Compound & Space group & System & Method & Remark & Substitution energy [eV] \\
\hline
MgScB4 & Pmmm & Li substituting for Mg, 1 in 4 & PET-OMat-S (machine-learned potential) & - & 0.43 \\
Si6C5Ge & Cm & S substituting for C (site 3 of 5), 1 in 15 & r²SCAN & - & 1.35 \\
InPd & Pm$\bar{3}$m & iron substitutional on indium (Fe$_{\mathrm{In}}$), 1 out of 16 & r²SCAN & - & 1.17 \\
α-Ti$_3$C$_2$Si & - & nitrogen substitutional on carbon (N$_{\mathrm{C}}$), 1 out of 16 & r²SCAN & - & -1.91 \\
NiTe$_2$ & Pa$\bar{3}$ & cobalt substitutional on nickel (Co$_{\mathrm{Ni}}$), 1 out of 8 & PW91 & doubtful: it includes the strain energy of another functional's geometry & 0.11 \\
Rh$_2$LiAs & Fm$\bar{3}$m & cobalt substitutional on rhodium (Co$_{\mathrm{Rh}}$), 1 out of 16 & PBEsol & - & 0.66 \\
InB$_3$P$_2$Sb$_2$ & R3m & cadmium substitutional on indium (Cd$_{\mathrm{In}}$), 1 out of 4 & PBE & doubtful & -0.14 \\
SiGe & P3m1 & Al substituting for Si, 1 in 18 & PBE & doubtful & 0.21 \\
Cs2PdCl4 & P4/mmm & Ga substituting for Pd, 1 in 4 & PBEsol & - & -0.70 \\
WO3 & Pm-3m & N substituting for O, 1 in 24 & PBEsol & doubtful & 4.75 \\
IrO$_2$ & P4$_2$/mnm & tantalum substitutional on iridium (Ta$_{\mathrm{Ir}}$), 1 out of 8 & PET-OMAD-S (machine-learned potential) & - & -5.88 \\
NbP2O7 & Pa-3 & V substituting for Nb, 1 in 4 & LDA & doubtful: it includes the strain energy of another functional's geometry & -0.36 \\
4H-SiC & - & boron substitutional on carbon (B$_{\mathrm{C}}$) (site 2 of 2), 1 out of 16 & PBE & doubtful: it includes the strain energy of another functional's geometry & 2.06 \\
Ge$_6$SiC & P3m1 & indium substitutional on germanium (In$_{\mathrm{Ge}}$) (site 3 of 6), 1 out of 24 & r²SCAN & - & 0.96 \\
Ba2TiSnO6 & Fm-3m & In substituting for Sn, 1 in 4 & MACE-MPA-0 (machine-learned potential) & - & 1.09 \\
Li6O2ClBr & P4/mmm & Mn substituting for Li (site 2 of 3), 1 in 18 & r²SCAN & - & 2.85 \\